monoclinic HfO2 (space group P21/c), C on O's site next to N on O's site, charge +3, at a 3-fold site of O, C1 symmetry, local vibrational mode: the only one, mainly a stretch of N-C by PBEsol at r2SCAN's lattice (remark: its lab check passed, but had no case like this) → harmonic wavenumber 1996 cm-1
free pair of neutral zinc and lutetium atoms, lowest-energy electronic solution found, vs. two non-interacting atoms by scalar-relativistic Hartree-Fock (remark: not checked against measurements) → interaction energy (2.4 Å apart) 1.132 eV, interaction energy (2.6 Å apart) 0.454 eV, interaction energy (2.8 Å apart) 0.118 eV
GaN(0001) surface with spectator H adatoms away from the reaction site, reaction NH2* + H* → NH3(g) (recombinative desorption) at two neighbouring top atoms (Al-NH2 and Ga-H), three out of four top-layer atoms carry H, 1.05 nm² simulation cell by r2SCAN+rVV10 (remark: this method missed its lab check on barriers) → activation barrier 1.39 eV, reverse barrier (from the adsorbed products) 0.42 eV, overall barrier (largest rise from any state to a later one, desorption included) 3.17 eV
bare Mo(110) substrate, ordered monolayer of the thiol C12H10S (R-SH → RS* + ½ H2, R = biphenyl-4-yl), 4.09 molecules per square nanometre, with 2 in the computational cell by BEEF-vdW on rev-vdW-DF2 geometries (remark: not checked against measurements) → reaction energy per molecule (from the uncoated surface and the gas, negative if favourable) -2.67 eV, work function of the uncoated surface 4.80 eV
hydrogen-covered (100) face of Si₀.₅Ge₀.₅ (2×1 phase, one H bound to each dimer atom), band of the symmetric Hf-Cl stretch of Cl bonded to Hf (one mode per cell) at the reacting site after the step Si-H* + HfCl4 → Si-HfCl3* + HCl, simulation cell of 1.2 nm² by r2SCAN+rVV10 (remark: one random arrangement of the alloy; the product may have lower forms) → harmonic wavenumber 379 cm-1, harmonic wavenumber with D in place of H 379 cm-1
a-BN with sp² hybridization, one NH3 molecule, lowest-energy site in one cell, centered 2.03 Å from the nearest atom of the pristine glass, shortest contact N–B 1.53 Å by PBE0-D3(BJ) on r2SCAN+rVV10 geometries (remark: not checked against measurements; the glass is a bond-switching model; bonds of the glass change; for the intact gas, which may also react with the glass) → solution energy (from the free gas, negative if bound) -3.11 eV
non-crystalline In–Ga–Zn oxide with [In]:[Ga]:[Zn] = 2:1:1, Ga atom (bonded to 4 O at 1.80 to 1.97 Å), defect-free, melt-quenched sample 2 by LAK on r2SCAN geometries (remark: such values missed their lab check; a learned potential made the glass) → quadrupole coupling C_Q of ⁷¹Ga -27.7 MHz
gallium mononitride, defect pair of the H interstitial and a Fe dopant on a Ga site (Hᵢ–Fe_Ga), charge 0, Cs symmetry, atom: the defect's H, with 1 N and 1 Fe as neighbours by r2SCAN → single-atom (Einstein) wavenumber (stiffest axis, with all other atoms held) 3070 cm-1, single-atom (Einstein) wavenumber (middle axis, with all other atoms held) 851 cm-1, single-atom (Einstein) wavenumber (softest axis, with all other atoms held) 830 cm-1
gas-phase dissociative ionization e⁻ + Se(tBu)Cl → Se(tBu)⁺ + Cl + 2 e⁻ by PBE0-D3(BJ)//ωB97X-D3(BJ) (remark: not checked against measurements) → thermochemical threshold energy at 0 K 11.09 eV
gold, N interstitial (Nᵢ), minimum-energy geometry along the jump path by r2SCAN (remark: the same calculation in PBEsol missed its lab check) → relaxation volume 13.3 Å³
Ag₂La (space group Imma, #74), r2SCAN-optimized geometry with lattice parameters a < b < c by r2SCAN+SOC → ballistic conductance per area (across the (111) plane) 0.518 ×10¹⁵ S/m²
clean (110) surface of RuAl, I atom (bonded to Si; one of 2 alike) of intact adsorbed SiI4, surface coverage 1.00 nm⁻² by r2SCAN ΔSCF on r2SCAN+rVV10 geometries (remark: not checked against measurements; at best metastable, as a reacted form is lower) → initial-state part of the I 3d5/2 shift (relative to I bonded to Si in gaseous SiI4, after adding the adsorbate-free surface's work function) -0.66 eV